First-principles data

Task: estimate the r2SCAN+rVV10 result for C17H14ClCuN5O2 [P-1, #2].
Answer: quadrupole coupling size (Cl) 25.4 MHz and highest NQR line (Cl) 12.7 MHz

Task: estimate the r²SCAN result for Ba2Pd3CuGa4 [P-4m2, #115].
Answer: quadrupole coupling size (Cu) 19.1 MHz and highest NQR line (Cu) 9.57 MHz

Q: What does r²SCAN give for Ta4Nb2Mo [P-1, #2]?
A: The quadrupole coupling size (Mo) is 0.779 MHz and the highest NQR line (Mo) is 0.227 MHz.

Task: estimate the r²SCAN result for Mg4NiRh [I422, #97].
Answer: quadrupole coupling size (Ni) 33.0 MHz, highest NQR line (Ni) 16.5 MHz, field gradient Vzz (Rh) -13.5 ×10²¹ V/m² and field gradient's asymmetry (Rh) 0.00